Formula & Symmetry & Case & Theory & Seebeck coefficient (1e+18 cm⁻³ doping, 600 K) [uV/K] & Seebeck coefficient (1e+19 cm⁻³ doping, 600 K) [uV/K] & Seebeck coefficient (1e+20 cm⁻³ doping, 600 K) [uV/K] \\
\hline
rhombohedral TlErS$_{2}$ & R$\bar{3}$m & free holes & r2SCAN with spin–orbit coupling & 470 & 276 & 111 \\